According to GGA-PBEsol, a single Ru adatom at an A step (with a square microfacet), with Ge in every third site of its edge, of Ru(0001) (remark: functionals disagree on its spin; the added element's arrangement is assumed) has an energy at the lower step edge relative to the terrace of -1.254 eV.
According to RPBE, a homoepitaxial Cu adatom at a close-packed step of Cu(100), Ag solute atoms sitting in every other site of the step edge (remark: the adatom is metastable, as it's lower once it enters or rearranges the surface; the added element's arrangement is assumed) has an energy at the lower step edge relative to the terrace of -0.352 eV.
At the GGA-PBEsol level, a single Ir adatom at an A step (with a square microfacet), with Co in every second site of its edge, of Ir(111) (remark: the adatom is metastable, as it's lower once it enters or rearranges the surface; the added element's arrangement is assumed) shows an energy at the lower step edge relative to the terrace of -1.478 eV.